DFT (PBEsol) run on Heusler FeCo2In (space group Fm-3m, #225) finished: mean Fermi velocity = 5.653 10⁵ m/s, largest spin moment on one atom = 2.793 μB
DFT (PBEsol) run on FeCo2 (space group P-3m1, #164) finished: mean Fermi velocity = 3.088 10⁵ m/s, largest spin moment on one atom = 2.361 μB
DFT (PBE) run on L12 HfAl3 (space group Pm-3m) (remark: doubtful) finished: mean Fermi velocity = 7.697 10⁵ m/s
DFT (PBEsol) run on CuAu-type LiBi finished: mean Fermi velocity = 13.76 10⁵ m/s
DFT (PBE) run on L10 NiCu (space group P4/mmm) finished: mean Fermi velocity = 2.812 10⁵ m/s
rev-vdW-DF2 run on 1T-PdTe2 (remark: doubtful) finished: mean Fermi velocity = 6.021 10⁵ m/s
DFT (PBEsol) run on hcp Gd (space group P6_3/mmc, #194) finished: mean Fermi velocity = 2.189 10⁵ m/s, largest spin moment on one atom = 7.009 μB [measured: ordered moment 6.44 μB (single crystal, for Gd, local 4f moment by spin density integration, below saturation at unstated measurement temperature, excludes conduction electron polarization, polarized neutron diffraction)]
DFT (PBE) run on L12 LaPd3 (space group Pm-3m, #221) finished: mean Fermi velocity = 7.382 10⁵ m/s
DFT-LDA run on Cd2SSe (space group P4/mmm) finished: mean Fermi velocity = 3.864 10⁵ m/s
DFT (PBEsol) run on AgInSn (space group Cm) (remark: doubtful) finished: mean Fermi velocity = 10.33 10⁵ m/s
PBE+D3(BJ) run on 1T-PtSSe finished: mean Fermi velocity = 4.056 10⁵ m/s
PBE+D3(BJ) run on CsK3 (space group P4/mmm, #123) (remark: doubtful) finished: mean Fermi velocity = 4.251 10⁵ m/s